DFT results

Compound	Space group	Functional	Remark	Result
Bi25FeO39	P1	r2SCAN+U	the magnetic order is undecided	net moment 0.1 μB per atom
Li4Mn3Ni3O12	P-1	r2SCAN+U	the magnetic order is undecided	largest atomic moment 2.65 μB; magnetisation 0.51 T; lead of parallel spins over the best other order -5 meV per magnetic atom